Calculated properties

PET-OMat-S (machine-learned potential) run on Mo2Ru3Co3 (space group Amm2) finished: volume = 13 Å³ per atom